Computed values

When rhombohedral Sc7NiCl12 (scandium nickel chloride) (R-3, No. 148) is calculated with r2SCAN, the lattice parameter along the a axis is 13.26 Å and the c is 9.091 Å.

We ran HSE06 on a neutral lithium interstitial defect in cubic Ra2ZnTeO6 (Fm-3m, No. 225) (30-atom simulation cell, with respect to the elemental phases) (remark: doubtful: it includes the strain energy of another functional's geometry) and found that its defect formation energy is 0.75 eV.

When a neutral missing hafnium atom in rhombohedral CoHfF6 (cobalt hafnium fluoride) (R-3, No. 148) (32 atoms per supercell) is calculated with PBEsol, the average outward breathing displacement of the defect's nearest neighbours is 0.325 Å and the max. displacement of host atoms is 0.365 Å.

We ran r2SCAN on cubic Sr2ZrMnO6 (strontium zirconium manganese oxide) (Fm-3m, No. 225) (remark: not the ground state) and found that its magnetic moment per atom is 0.30 μB per atom.